Simulation summary

When AlI3 adsorbed on Al/Cu-terminated θ-CuAl2(101) is calculated with rev-vdW-DF2, the d_min(Al–Cu), adsorbate Al to surface Cu is 2.34 Å, the shortest bond from adsorbate Al to surface Al is 3.10 Å, the d_min(I–Al), adsorbate I to surface Al is 2.70 Å and the maximum Al-I bond length within the adsorbate is 2.85 Å.